Simulation summary

When W2S5 (tungsten sulfide) in R-3m, #166 is calculated with r²SCAN+rVV10, the net magnetic moment is 0.0 μB/atom.